DFT results

When La₄Mg₃Rh₂ in P2/m is calculated with phonons alone in r2SCAN, at 300 K, the electronic mean free path ℓ at T = 300 K from r²SCAN, with any spin–orbit coupling correction included is 3.0 nm and the phonon-limited electrical resistivity at 300 K is 91.24 micro-ohm cm.
We ran DFT-LDA on NdMo₆Te₈ in R3̄ (compare: mixture) (remark: 4f levels left out) and found that its V_0 (LDA) is 23.47 Å³ per atom and its formation energy in the local density approximation is -0.408 eV/atom.